DFT results

Within r2SCAN meta-GGA, AlWSi in Fdd2 is found to have a mean interband ε2 from 800 to 2500 nm of 5.6. Within r2SCAN meta-GGA, AlAgTi in Cmcm is found to have a mean interband ε2 from 800 to 2500 nm of 34. Mo3S3Br in R-3 was studied in r2SCAN meta-GGA, where its mean interband ε2 from 800 to 2500 nm equals 6.0. Within r2SCAN meta-GGA, Ti2Sc in Cmcm is found to have a mean interband ε2 from 800 to 2500 nm of 36.